{"compound": "ZrO2:Ca (Pca2₁, 3.12% cation-site substitution, 1.56% of O sites vacant for charge balance)", "system": "clamped to the polar phase's (111) plane at 0% biaxial strain, in its own lowest orientation, one quasi-random Zr31CaO63 cell", "method": "r2SCAN+rVV10", "effective coordination number of calcium": 6.0, "average first-shell bond length of Ca [angstrom]": 2.302, "effective coordination number of zirconium": 6.7, "average first-shell bond length of Zr [angstrom]": 2.143, "effective coordination number of oxygen": 3.4, "average first-shell bond length of O [angstrom]": 2.145}